DFT results

* Al (Fm-3m), in tension along [110], other stresses relaxed: DFT-r2SCAN strain perpendicular to both the pulling direction and [001] at 15% axial extension -2.3 %, strain perpendicular to both the pulling direction and [001] at 17.5% axial extension -2.6 %
* AlN (#186), wurtzite, [2-1-10] tension under constant 2 GPa hydrostatic tensile stress, other stress components relaxed, stress and strain relative to the hydrostatic state: DFT-r2SCAN strain perpendicular to both the pulling direction and [0001] at 1% axial extension -0.3 %, strain perpendicular to both the pulling direction and [0001] at 2.5% axial extension -0.7 %, strain perpendicular to both the pulling direction and [0001] at 5% axial extension -1.5 %, strain perpendicular to both the pulling direction and [0001] at 7.5% axial extension -2.3 %, strain perpendicular to both the pulling direction and [0001] at 10% axial extension -3.1 %, strain perpendicular to both the pulling direction and [0001] at 12.5% axial extension -4.0 %